InC12, sheet
functional: DFT (r2SCAN)
average nearest-neighbor distance: 1.588 Å
unit-cell parameter a: 4.253 Å

Bi2Se3 (space group P-421c)
functional: hybrid DFT (HSE06)
computed minimum vertical band gap: 1.438 eV
median optical transition energy: 3.611 eV
experiment: Bi2Se3 (rhombohedral, R-3m): band gap 0.3 eV (single crystal)

ordered Hf₀.₅Ti₀.₅Zr₂Ga₂ (space group #83)
functional: HISS
computed energy band gap: 0.0 eV

Zr₃TaSb₂As₂ (space group #187)
functional: SevenNet-0 (machine-learned potential)
stiffness matrix element C44: 55.61 GPa
Poisson's ratio from the Hill-averaged bulk and shear moduli: 0.399
longitudinal sound speed in the polycrystalline material: 3.974 km/s
speed of sound (shear waves, polycrystal): 1.631 km/s
elastic-constant Debye temperature TD: 196.8 K

Cr2TeO6 (space group P42/mnm), spins ferromagnetic
functional: r²SCAN0
net magnetic moment μ: 0.7 Bohr magnetons per atom

Mn₂IrRh₂PtAl₂ (space group #115), P4̄m2-ordered, unlike-pair fraction 67%
functional: PBEsol+DMFT
highest long-lived on-site d-electron moment in the paramagnetic (PM) phase: 3.897 μB
largest unscreened (instantaneous) d-shell local moment: 4.009 μB

C₁₄H₈N₂Se₃ (space group #29)
functional: r²SCAN+D3(BJ)
remark: doubtful: the cell isn't fully relaxed
harmonic mean of the directional hole effective masses: 3.586 m_0

Ti2MoPt (space group P4/mmm)
functional: DFT (r2SCAN)
K0: 196 GPa

tetragonal dizinc titanate, (001)-plane biaxial strain: -1.5%
functional: DFT (r2SCAN)
remark: doubtful
harmonic mean of the directional hole effective masses: 1.606 m_0

ordered Mg₀.₅Hg₀.₅SnAs₂ (space group #82)
functional: DFT (r2SCAN)
formation enthalpy: -0.2 eV per atom

NiS₂F₂ (space group #12)
functional: r²SCAN+rVV10
near-Fermi-level density of states (DOS, window half-width ≈ 0.2 eV): 0.435 states/eV per atom
spin polarization P close to the Fermi level: -47.91 %
largest on-site spin moment: 1.693 μB

Re₃Ir (space group #221)
functional: DFT (PBEsol)
near-Fermi-level density of states (DOS, window half-width ≈ 0.2 eV): 0.734 states/eV per atom
avg. Fermi velocity vF: 5.525 10⁵ m/s
arithmetic mean of the Voigt and Reuss shear moduli: 224.0 GPa
aggregate Young's modulus Y (VRH): 567.8 GPa
stiffness matrix element C11: 605.9 GPa
stiffness matrix element C12: 306.9 GPa

W2Al3C5 (space group R-3m)
functional: PET-OMat-S (machine-learned potential)
formation enthalpy: 0.3 eV per atom

Sr2Pd4As3Pb (space group P-4m2), -2.25% biaxial strain in the (110) plane
functional: hybrid DFT (HSE06)
computed energy band gap: 0.0 eV

6H-ZnS (space group P63mc), -2% biaxial strain in the (10-10) plane
functional: DFT (PBEsol)
strain-induced change in total energy: 7.330 meV/atom
mean in-plane stress (negative in compression): -2.849 GPa

stannite-type copper cadmium tin selenide
functional: AM05
formation enthalpy: -0.3 eV per atom